[r²SCAN+rVV10] α-cristobalite SiO2(101) with 4.9 Q3 silanols (single Si-OH) per nm², reaction O-Si(nPr)(OMe)2* + H → O-Si(nPr)(OMe)* + MeOH (ligand's removal by a hydrogen atom; following O-H* + Si(nPr)(OMe)3 → O-Si(nPr)(OMe)2* + MeOH; the grafted Si is bonded to one O of the surface), surface supercell of 1.63 nm² (remark: not checked against measurements): activation barrier (from the adsorbed state) = 1.22 eV, transition-state energy (relative to the separated reactants) = 1.16 eV, reverse barrier (from the adsorbed products) = 0.74 eV, overall barrier (largest rise from any state to a later one, desorption included) = 1.22 eV
[RPBE//r²SCAN+rVV10] H-covered Si(001)-(2×1) with rebonded SB step edges, apart from the reacting sites, reaction GeH3SiH3(g) → GeH2SiH3* + H* (dissociative adsorption) at two neighbouring rebonded atoms at a step's foot (bare Si and bare Si), surface supercell of 4.73 nm² (remark: r2SCAN+rVV10 missed its lab check on barriers): activation barrier (from the adsorbed state) = 0.03 eV, transition-state energy (relative to the separated reactants) = 0.09 eV, reverse barrier = 2.22 eV, overall barrier (largest rise from any state to a later one) = 0.09 eV